First-principles data

1. ScIn3S6 [P21/m]: r2SCAN meta-GGA electron density-of-states effective mass 1.7 m₀, effective density of states at the conduction band edge at 300 K 5.3e+19 per cm³, energy difference between the first and second conduction bands 0.23 eV, effective mass of holes 1.6 m₀, hole density-of-states effective mass 3.0 m₀, N$_v$ at 300 K 1.3e+20 per cm³
2. RbSr$_3$Br$_7$ [C2/m, no. 12]: r²SCAN+rVV10 electron density-of-states effective mass 0.37 m₀, effective density of states at the conduction band edge at 300 K 5.6e+18 per cm³, energy difference between the first and second conduction bands 0.94 eV, effective mass of holes 2.9 m₀, hole density-of-states effective mass 4.8 m₀, N$_v$ at 300 K 2.6e+20 per cm³
3. LiNiPaO$_4$ [Imma, no. 74]: r²SCAN+U electron density-of-states effective mass 21 m₀, effective density of states at the conduction band edge at 300 K 2.5e+21 per cm³, gap to the next-higher conduction band in the same spin channel 0.00 eV, effective mass of holes 3.1 m₀, hole density-of-states effective mass 3.3 m₀, N$_v$ at 300 K 1.5e+20 per cm³
4. Zr$_2$OsPdSb$_2$ [I$\bar{4}$2d, no. 122]: r2SCAN meta-GGA electron density-of-states effective mass 1.4 m₀, effective density of states at the conduction band edge at 300 K 4.1e+19 per cm³, energy difference between the first and second conduction bands 0.00 eV, effective mass of holes 1.3 m₀, hole density-of-states effective mass 4.7 m₀, N$_v$ at 300 K 2.6e+20 per cm³
5. K$_7$O$_2$Br$_3$ [I4/mmm, no. 139]: r²SCAN+rVV10 electron density-of-states effective mass 0.41 m₀, effective density of states at the conduction band edge at 300 K 6.7e+18 per cm³, energy difference between the first and second conduction bands 0.80 eV, effective mass of holes 1.9 m₀, hole density-of-states effective mass 5.3 m₀, N$_v$ at 300 K 3.1e+20 per cm³
6. C$_5$H$_{10}$N$_2$O$_8$Zn [P$\bar{1}$, no. 2]: r²SCAN+rVV10 electron density-of-states effective mass 5.1 m₀, effective density of states at the conduction band edge at 300 K 2.9e+20 per cm³, energy difference between the first and second conduction bands 0.24 eV, effective mass of holes 18 m₀, hole density-of-states effective mass 11 m₀, N$_v$ at 300 K 9.1e+20 per cm³
7. TaNbFe$_2$Sb$_2$ [Pm, no. 6]: r2SCAN meta-GGA electron density-of-states effective mass 0.44 m₀, effective density of states at the conduction band edge at 300 K 7.2e+18 per cm³, energy difference between the first and second conduction bands 0.07 eV, effective mass of holes 1.0 m₀, hole density-of-states effective mass 3.2 m₀, N$_v$ at 300 K 1.4e+20 per cm³
8. Ca2AlWO6 [P21/c]: r²SCAN+U electron density-of-states effective mass 3.0 m₀, effective density of states at the conduction band edge at 300 K 1.3e+20 per cm³, gap to the next-higher conduction band in the same spin channel 0.00 eV, E$_{CBM}$(opposite spin) − E$_{CBM}$ 0.45 eV, effective mass of holes 5.5 m₀, hole density-of-states effective mass 5.6 m₀